Simulation summary

crystal	system	theory	remark	infrared intensity (per cell, summed over both in-plane directions) [km/mol]
a-SiO₂ terminated by OH at an areal density of 4.1 nm⁻²	band of the O-H stretch of OH bonded to Si (2 modes per cell) at the reacting site after the step O-H* + O-HfBr3* → (O)2HfBr2* + HBr (earlier: HfBr4 binds at O-H and loses Br as HBr), in-plane cell area of 1.5 nm²	GGA-PBEsol	not checked against measurements; one small patch, and a learned potential made the glass; the product may have lower forms; rough, from few k-points	400